First-principles data

| compound | symmetry | case | theory | remark | result |
|---|---|---|---|---|---|
| CoSi2 | No. 225 | freestanding 0.71 nm thick membrane with (100) surface orientation, made, 5 atomic layers thick, Si-terminated top and bottom, top side covered with 7.1 ordered F adatoms per nm² | r²SCAN | - | optimized spacing between layers 1 and 2, counted from the top surface 1.253 Å; optimized spacing between layers 2 and 3, counted from the top surface 1.360 Å; optimized spacing between layers 3 and 4, counted from the top surface 1.317 Å |
| diamond cubic Si | Fd-3m | Fe on Si's site, charge +1, spin 3/2, about Cs symmetry, nucleus: Si with 3 Si at 2.32 to 2.37 Å and 1 Fe at 2.39 Å, 2.39 Å from the atom with the most spin, mean of 2 alike | HSE06 | not fully relaxed; may be spin-contaminated; not a gapped ground state in this method; sensitive to the k-mesh; rough, as it's sensitive to the k-mesh; the isotropic part lacks core polarization | isotropic ²⁹Si hyperfine parameter A_iso 35.1 MHz; ²⁹Si anisotropic HFCC A_aniso (A∥ = A_iso + 2A_aniso) 7.27 MHz |
| bare TiSi2 (C54) (001) | - | reaction HfCl4 → HfCl3* + Cl* at a full inhibitor layer of 3-hexyne (bound by hexyne → C6H9* + H*; 2.6 per nm²), cell footprint 1.57 nm² | r²SCAN+rVV10 | not checked against measurements; other bonds change too; the slab has a lower form | reaction energy to the adsorbed products, relative to the separated reactants 0.61 eV |
| the gas-phase reaction GeMe3(Me-amd) → GeMe2(Me-amd) + Me | - | Me-amd: N,N'-dimethylacetamidinato | ωB97M(2)//PBE0-D3(BJ) | - | BDE at 298 K 340.8 kJ mol⁻¹ |